Computed values

At the rev-vdW-DF2 level, monoclinic AgCu3Pt6Ti2 [Cm] (remark: doubtful: it includes the strain energy of another functional's geometry) shows an energy of mixing from TiPt3Ag2 and TiPt3Cu2 in the Cmmm structure of 14.66 meV/atom.